Simulation summary

S3SeSn2 in No. 8, sheet, 1 layer / PBE+D3 (remark: doubtful) / ionization potential: 6.21 eV